Simulation summary

With ωB97X-D3(BJ), we obtain for the gas-phase proton-transfer reaction Sn(CH₃)I₃ + HI → SnI₄ + CH₄ a Sn-I distance (new bond in the first product) of 2.62 Å, a Sn-I Mayer bond order (new bond in the first product) of 1.08, a Hirshfeld charge on the Sn in the first product of 0.29 e, a H-C distance (new bond in the second product) of 1.10 Å and a H-C Mayer bond order (new bond in the second product) of 1.00.